Task: estimate the PBEsol result for Sc2HfSiO7 [Cm].
Answer: G_Hill 45.10 GPa, Young's modulus E in the Hill approximation 121.2 GPa and ν (Hill average) 0.343